{"formula": "amorphous Ta2O5 with 4.7 OH per nm²", "case": "reaction [C2H5O]* + MoO2Cl2 → Cl* + [C2H5O]MoO2Cl at a full inhibitor layer of ethanol (bound by EtOH + OH* → C2H5O* + H2O; 4.7 per nm²), 1.27 nm² cell", "xc": "ωB97M-V//r2SCAN+rVV10", "remark": "not checked against measurements; one patch of a glass that a learned potential made; the slab has a lower form", "overall reaction energy, separated reactants to separated products [eV]": 0.20}
{"formula": "elementary step NiCl* → Ni* + Cl* on the (110) surface of NiAl with mixed Al/Ni termination", "xc": "rev-vdW-DF2", "remark": "this method puts whole depositions too far uphill", "ΔE of reaction with adsorbates at infinite separation [eV]": 0.40}
{"formula": "Mo(110) (clean surface)", "case": "reaction SiPh(OMe)3 → C9H13O3Si* + H* (by C-H scission; SiPh(OMe)3 = trimethoxy(phenyl)silane), A = 1.12 nm² per cell", "xc": "r2SCAN+rVV10", "remark": "not checked against measurements", "reaction energy to the adsorbed products, relative to the separated reactants [eV]": -5.09}
{"formula": "decomposition CH3I* → CH3* + I* over MnP-structured RhSi (011), Si termination, axes b < a < c", "xc": "r2SCAN+rVV10//rev-vdW-DF2", "remark": "not checked against measurements", "ΔE of reaction with adsorbates at infinite separation [eV]": -1.74}
{"formula": "Sc(C2H5)Cl2 + H → ScCl2 + C2H6 reaction with all species adsorbed on Al/Sc-terminated Al3Sc(111)", "xc": "RPBE//rev-vdW-DF2", "remark": "this method puts whole depositions too far uphill", "ΔE of reaction with adsorbates at infinite separation [eV]": -0.37}
{"formula": "amorphous Al2O3 surface with an OH density of 7.2 nm⁻²", "case": "reaction Si(nBu)(OH)3 → C4H11O3Si* + H* (by O-H scission; Si(nBu)(OH)3 = butyltrihydroxysilane), A = 1.11 nm² per cell", "xc": "rev-vdW-DF2//r2SCAN+rVV10", "remark": "not checked against measurements; one patch of a glass that a learned potential made; the slab has a lower form", "reaction energy to the adsorbed products, relative to the separated reactants [eV]": -1.39}
{"formula": "the reaction Ir(acac)3* → Ir(acac)2* + acac* on Ir(111)", "case": "acac: acetylacetonate", "xc": "r2SCAN+rVV10//rev-vdW-DF2", "remark": "this method puts whole depositions too far uphill", "ΔE of reaction with adsorbates at infinite separation [eV]": -1.14}
{"formula": "amorphous HfO2 surface with an OH density of 6.7 nm⁻²", "case": "reaction O-H* + HfCp(NMe2)3 → O-Hf(C5H5)(NMe2)2* + HNMe2 (HfCp(NMe2)3 = (cyclopentadienyl)tris(dimethylamido)hafnium) at a full inhibitor layer of benzenethiol (bound by PhSH + OH* → C6H5S* + H2O; 4.2 per nm²), A = 1.19 nm² per cell", "xc": "optB88-vdW//r2SCAN+rVV10", "remark": "not checked against measurements; a surface atom is drawn up, over an unknown barrier; one patch of a glass that a learned potential made; the separated products may be too high", "overall reaction energy, separated reactants to separated products [eV]": 0.38}
{"formula": "amorphous TiO2 with 4.1 OH per nm²", "case": "reaction O-[C6H11]* + Ru(EtCp)2 → O-Ru(EtCp)* + [C6H11]EtCp (Ru(EtCp)2 = bis(ethylcyclopentadienyl)ruthenium) at a full inhibitor layer of 3-hexyne (bound by hexyne + H* → C6H11*; 2.7 per nm²), 1.46 nm² cell", "xc": "rev-vdW-DF2//r2SCAN+rVV10", "remark": "not checked against measurements; one patch of a glass that a learned potential made", "reaction energy to the adsorbed products, relative to the separated reactants [eV]": 0.91}
{"formula": "CH2CHCO* → CHCHCO* + H* on Co(0001)", "xc": "r2SCAN+rVV10//rev-vdW-DF2", "remark": "not checked against measurements", "ΔE of reaction with adsorbates at infinite separation [eV]": -0.03}
{"formula": "Al(N(CH3)2)Cl2* → Al(N(CH3)2)Cl* + Cl* on the Al-terminated Al3Ti(110) surface", "xc": "r2SCAN+rVV10//rev-vdW-DF2", "remark": "this method puts whole depositions too far uphill", "ΔE of reaction with adsorbates at infinite separation [eV]": 0.25}
{"formula": "SiH3Cl(ads) → SiH3(ads) + Cl(ads) on NiSi(111) with mixed Ni/Si termination", "xc": "rev-vdW-DF2", "remark": "not checked against measurements", "ΔE of reaction with adsorbates at infinite separation [eV]": -1.33}
{"formula": "SiH3SiH2SiH2* → SiH2SiH2* + SiH3* on Ni-terminated δ-Ni2Si(100) (lattice parameters b < a < c)", "xc": "rev-vdW-DF2", "remark": "not checked against measurements; an adsorbate has partly split", "ΔE of reaction with adsorbates at infinite separation [eV]": -0.64}
{"formula": "the reaction NH2* → NH* + H* on Si-terminated NiSi2(111)", "xc": "rev-vdW-DF2", "remark": "not checked against measurements", "ΔE of reaction with adsorbates at infinite separation [eV]": 0.87}
{"formula": "the reaction Rh(C2H5)(PF3)2* + H* → Rh(PF3)2* + C2H6* on Rh(111)", "xc": "rev-vdW-DF2", "remark": "this method puts whole depositions too far uphill", "ΔE of reaction with adsorbates at infinite separation [eV]": 0.07}
{"formula": "a-Si3N4 slab terminated by NH2 (4.3 nm⁻²) and NH (4.3 nm⁻²)", "case": "reaction N-H* + Hf(OtBu)4 → N-Hf(OtBu)3* + tBuOH (Hf(OtBu)4 = tetrakis(tert-butoxo)hafnium) at a full inhibitor layer of butanal (bound by butanal → C4H8O*; 0.9 per nm²), A = 1.16 nm² per cell", "xc": "r2SCAN+rVV10", "remark": "not checked against measurements; its edge-sharing tetrahedra may be unusually reactive; one patch of a glass that a learned potential made; the separated products may be too high; the slab has a lower form", "overall reaction energy, separated reactants to separated products [eV]": -0.62}
{"formula": "Co(CH2CHCH2)(CO)(ads) → Co(CO)(ads) + CH2CHCH2(ads) on CoSi2(111) with Si termination", "xc": "r2SCAN+rVV10//rev-vdW-DF2", "remark": "this method puts whole depositions too far uphill", "ΔE of reaction with adsorbates at infinite separation [eV]": -0.47}
{"formula": "(100) silicon with a 2×1 dimer reconstruction and every dimer atom singly Cl-terminated", "case": "etch step (*Si)2(*SiCl)Si• + HF(g) → (*Si)2(*SiCl)SiF + H(g) (the dangling bond taking F from HF), simulation cell of 1.18 nm²", "xc": "rev-vdW-DF2//r2SCAN+rVV10", "remark": "not checked against measurements", "overall reaction energy (isolated reactants to isolated products) [eV]": 0.36}
{"formula": "bare Ru(0001)", "case": "reaction HfI4 → HfI3* + I* at a full inhibitor layer of ethanol (bound by EtOH → C2H5O* + ½ H2; 5.7 per nm²), 1.57 nm² cell", "xc": "rev-vdW-DF2//r2SCAN+rVV10", "remark": "not checked against measurements; a product has no bond to the surface, and might desorb; includes a rearrangement of the surface; other bonds change too; the inhibitors move aside, over an unknown barrier", "reaction energy to the adsorbed products, relative to the separated reactants [eV]": -3.54}
{"formula": "hydroxylated bixbyite In2O3(111), with 3.4 bridging OH per nm²", "case": "reaction O-H* + O-InMe2* → (O)2InMe* + CH4 (later ligand exchange; following O-H* + InMe3 → O-InMe2* + CH4; the grafted In is bonded to one O and one OH of the surface), 1.78 nm² cell", "xc": "RPBE//r2SCAN+rVV10", "remark": "not checked against measurements", "energy of reaction to the separated products [eV]": 0.33, "reaction energy to infinitely separated products (best site among those sampled) [eV]": 0.08, "energy of reaction to the adsorbed products (desorption not included) [eV]": 0.45, "energy cost of desorbing the gaseous product from the surface [eV]": -0.12}
{"formula": "Cu(111) (clean surface)", "case": "reaction Ru(EtCp)2 → C14H17Ru* + H* (by C-H scission; Ru(EtCp)2 = bis(ethylcyclopentadienyl)ruthenium), A = 0.88 nm² per cell", "xc": "rev-vdW-DF2//r2SCAN+rVV10", "remark": "not checked against measurements", "reaction energy to the adsorbed products, relative to the separated reactants [eV]": -0.47}
{"formula": "hydroxylated ZrO2(-111) in the monoclinic phase, with 4.5 bridging OH/nm²", "case": "reaction [C4H8O]H* + HfCl4 → [C4H8O]HfCl3* + HCl at a full inhibitor layer of butanal (bound by butanal + H* → C4H9O*; 3.0 per nm²), A = 1.33 nm² per cell", "xc": "HSE06-D3(BJ)//r2SCAN+rVV10", "remark": "not checked against measurements; the separated products may be too high", "overall reaction energy, separated reactants to separated products [eV]": -1.63}
{"formula": "elementary step TiF* → Ti* + F* on the (100) surface of TiN with mixed N/Ti termination", "xc": "RPBE//rev-vdW-DF2", "remark": "this method puts whole depositions too far uphill", "ΔE of reaction with adsorbates at infinite separation [eV]": 1.22}
{"formula": "SiH3Cl(ads) → SiH3(ads) + Cl(ads) on Ti5Si3(0001) with mixed Si/Ti termination", "xc": "RPBE//rev-vdW-DF2", "remark": "not checked against measurements; its magnetic state may differ from rev-vdW-DF2's; the program warned about an electronic state", "ΔE of reaction with adsorbates at infinite separation [eV]": -1.33}
{"formula": "clean Si(001)-(2×1) surface, εxx = εyy = −1.5%", "case": "reaction As (adatom) + Si (top layer) → As (top layer) + Si (adatom) (an adatom's exchange into the top layer), A = 2.29 nm² per surface cell", "xc": "r2SCAN+rVV10", "remark": "not checked against measurements", "reaction energy, E(products) − E(reactants) [eV]": 0.06, "reaction energy for forming the product at the most favorable site found [eV]": -0.41}
{"formula": "surface reaction MoOCl4* + Si* → MoOCl3* + SiCl* on the Si-terminated Mo5Si3(110) surface", "xc": "RPBE//rev-vdW-DF2", "remark": "this method puts whole depositions too far uphill; a bond is so stretched that an adsorbate may be little more than its pieces", "ΔE of reaction with adsorbates at infinite separation [eV]": -1.23}
{"formula": "bare InN(11-20) surface", "case": "reaction Be (adatom) + In (top layer) → Be (top layer) + In (adatom) (an adatom's exchange into the top layer), A = 1.40 nm² per surface cell", "xc": "RPBE//r2SCAN+rVV10", "remark": "not checked against measurements", "reaction energy, E(products) − E(reactants) [eV]": -2.01, "reaction energy for forming the product at the most favorable site found [eV]": -2.30}
{"formula": "otherwise clean Si(001)-2×1, with one C atom as the first atom's partner in its dimer", "case": "reaction H* + H* → H2(g) (recombinative desorption) at neighbouring atoms of two dimers in one row (Si-H and Si-H), 2.36 nm² cell", "xc": "r2SCAN+rVV10", "remark": "not checked against measurements", "energy of reaction to the separated products [eV]": 1.73, "energy of reaction to the adsorbed products (desorption not included) [eV]": 1.74, "energy cost of desorbing the gaseous product from the surface [eV]": -0.01}
{"formula": "reaction Al(C2H5)(Cp)* → Al(C2H5)* + (Cp)* on Al/Co-terminated CoAl(110)", "xc": "r2SCAN+rVV10//rev-vdW-DF2", "remark": "this method puts whole depositions too far uphill; the slab's lower magnetic state isn't used", "ΔE of reaction with adsorbates at infinite separation [eV]": 0.25}
{"formula": "Cu2O(100) model of the Cu native oxide, with 5.6 bridging OH sites per nm²", "case": "reaction Ru(PhEt)(Et-chd) → C16H21Ru* + H* (by C-H scission; Ru(PhEt)(Et-chd) = (1-ethyl-1,4-cyclohexadiene)(ethylbenzene)ruthenium), A = 1.43 nm² per cell", "xc": "r2SCAN+rVV10", "remark": "not checked against measurements", "reaction energy to the adsorbed products, relative to the separated reactants [eV]": 0.00}
{"formula": "reaction Al(dmap)* → Al* + dmap* on Al-terminated θ-CuAl2(001)", "case": "dmap: 1-dimethylamino-2-propoxide", "xc": "RPBE//rev-vdW-DF2", "remark": "this method puts whole depositions too far uphill", "ΔE of reaction with adsorbates at infinite separation [eV]": -0.02}
{"formula": "Langmuir–Hinshelwood reaction between MoO(OH)N* and H* giving MoON* and H2O* on Mo/N-terminated beta-Mo2N(001)", "xc": "rev-vdW-DF2", "remark": "this method puts whole depositions too far uphill", "ΔE of reaction with adsorbates at infinite separation [eV]": 1.36}